With r2SCAN ΔSCF on r2SCAN+rVV10 geometries, we obtain for a Cl atom (bonded to In, and to In of the surface) of intact adsorbed InCl3 on bare a-InGaZnO4 (adsorbate coverage of 0.86 per nm²) (remark: not checked against measurements; one small patch, and a learned potential made the glass) a chemical shift ΔE_b of the chlorine 2p3/2 binding energy relative to chlorine bonded to indium in InCl3 vapour of -1.31 eV, an initial-state term of ΔE_B(Cl 2p3/2) relative to Cl attached to In in InCl3 gas of 0.03 eV and a Cl 2p3/2 core-level shift minus its initial-state part, relative to Cl bonded to In in gas-phase InCl3 of -1.34 eV.
With r2SCAN+rVV10, we obtain for bis(cyclopentadienyl)cobalt adsorbed on a full inhibitor layer of (dimethylamino)trimethylsilane (bound by SiMe3(NMe2) + H* → SiC3H9* + C2H7N; 2.8 per nm²), less one molecule per cell, on amorphous SiO2 with 4.1 OH per nm² (1.45 nm² cell) (remark: one patch of a glass that a learned potential made; the slab has a lower form) a shortest distance from the molecule's H to the surface's O of 2.51 Å, an elevation of the precursor's Co above the highest non-hydrogen atom of the undisturbed layer of 1.0 Å and a Bader charge of the adsorbate of 0.01 e.
With harmonic transition-state theory on RPBE//rev-vdW-DF2, we obtain for the reaction Ru(C2H5)Cp(CO)2* + H* → RuCp(CO)2* + C2H6* on Ru(10-15) (remark: a much lower path may exist) a lg(k_f/s⁻¹) at 200 °C, site-normalised, unit coverages of 0.8, a lg(k_f/s⁻¹) at 300 °C, site-normalised, unit coverages of 3.0, a lg(k_f/s⁻¹) at 400 °C, site-normalised, unit coverages of 4.6 and a log10(k_rev/s⁻¹) at 300 °C, per site at unit coverages of -15.1.
Calculations on a freestanding (010)-oriented HfO2 thin film 6 cation layers thick, cut from the ferroelectric orthorhombic Pca2_1 phase (polar c axis, -3% in-plane biaxial strain, unpassivated) with r2SCAN+rVV10 (remark: not checked against measurements) yield a bulk stress σ_xx at the same strain (x along the 4.89 Å in-plane cell edge, tension positive) of -13.20 GPa, a transverse in-plane stress in an equally strained bulk crystal (⊥ to the cell's 4.89 Å side, tension taken as positive) of -14.33 GPa, an absolute in-plane shear stress of the equally strained bulk along the 4.89 Å lattice vector of 0.01 GPa, a surface stress f along the 4.89 Å cell axis (f > 0 for tension) of 3.95 N/m, a transverse surface stress (90° to the 4.89 Å cell axis, tensile > 0) of 5.20 N/m and an abs. shear surface stress (along the 4.89 Å cell axis) of 0.01 N/m.
With r2SCAN+rVV10, we obtain for the band of the Si-Si stretch of Si bonded to three Cl and Si (mixed with the symmetric Si-Cl stretch of Cl bonded to Si; one mode per cell) at the reacting site after the step SiHCl3(g) → SiCl3* + H* (at the two atoms of one dimer (bare Si and bare Si)) on clean Si(001)-2×1 (2.4 nm² cell) (remark: not checked against measurements; this method's intensities are noisy on Si and Ge, and weak ones by twofold or more; the product may have lower forms) an IR intensity per cell with the field normal to the surface of 10 km/mol.